Computed values

- MoP$_2$ (Cmc2$_1$), Rh$_{\mathrm{Mo}}$ center, 1 of 12 replaced: DFT-PBEsol substitutional energy 1.15 eV